Computed values

| Formula | System | Method | Result |
|---|---|---|---|
| reconstruction of clean monoclinic HfO$_2$(001) in which 2 Cl were then put in place of O at 2.8 per nm² | recoil ejection of Cl from the surface, kick along the outward normal to the Cl atom, which has 3 Cl-Hf bonds to the surface and lies 2.26 Å below the highest atom, 1.06 nm² cell at 0 K, one trajectory after a recoil of 7.568 eV | r2SCAN molecular dynamics | attractive force drawing Cl back to the surface after 73.26 fs 0.93 eV/Å; attractive force drawing Cl back to the surface after 89.57 fs 0.60 eV/Å; attractive force drawing Cl back to the surface after 104.3 fs 0.41 eV/Å |
| MoS$_2$ monolayer after addition of Cl at an areal density of 2.9 per square nanometre | recoil ejection of Cl from the surface, kick along the outward normal to the Cl atom, which has 2 Cl-Mo bonds to the surface and lies 4.29 Å below the highest atom, 1.40 nm² cell at 0 K, one trajectory after a recoil of 4.789 eV | r2SCAN molecular dynamics | attractive force drawing Cl back to the surface after 125.3 fs 0.27 eV/Å; attractive force drawing Cl back to the surface after 159.27 fs 0.15 eV/Å; attractive force drawing Cl back to the surface after 193.25 fs 0.06 eV/Å; attractive force drawing Cl back to the surface after 227.22 fs 0.07 eV/Å; attractive force drawing Cl back to the surface after 265.44 fs 0.06 eV/Å; attractive force drawing Cl back to the surface after 307.9 fs 0.03 eV/Å |